DFT results

r2SCAN with HSE06's shift predicts that glassy Ge$_{15}$Te$_{85}$ (remark: a learned potential made the glass; this method failed a lab check: Tauc gap, between like materials) has a computed Tauc gap of 0.645 eV. r2SCAN with HSE06's shift gives glassy As$_{13}$Te$_{87}$ a computed Tauc gap of 0.731 eV. r2SCAN+U with HSE06's shift gives glassy Si$_{0.64}$La$_{0.36}$O$_{1.82}$ (remark: a learned potential made the glass) a computed Tauc gap of 6.397 eV and a refractive index at 633 nm of 1.719. r2SCAN with HSE06's shift predicts that glassy S$_{85}$Sb$_{15}$ has a computed Tauc gap of 2.158 eV and a refractive index at 1550 nm of 2.272.